{"compound": "YSc2", "space_group": "P-3m1", "system": "Zr substituting for Y, 1 in 9", "method": "DFT (PBEsol)", "substitution energy [eV]": 0.01}
{"compound": "La2CuAl6Si4", "space_group": "R-3m", "system": "Ca substituting for La, 1 in 8", "method": "HSE06 hybrid DFT", "substitution energy [eV]": 0.76}